PBEsol predicts that AlGaInP₃ (P3m1) has a V/N of 21.9 A^3/atom.